Prussian blue analogue CdPd(CN)6 was studied in r²SCAN, where its electrons per atom (filled shells, Cd 4d) equals 10, its band centre from the valence band top (filled shells, Cd 4d) equals -4.64 eV, its electrons per atom (filled shells, Pd 4d) equals 8.4, its band centre from the valence band top (filled shells, Pd 4d) equals -4.12 eV, its electrons per atom (filled shells, C 2p) equals 2.5 and its band centre from the valence band top (filled shells, C 2p) equals -1.89 eV.